First-principles data

| Formula | Symmetry | Theory | Cell volume per atom [A^3/atom] |
|---|---|---|---|
| hexagonal Ba2 Hg2 In1 Sn1 | No. 187 | PBEsol | 31.8 |
| CsTl7(TeO3)4 | Pc | r²SCAN+rVV10 | 20.3 |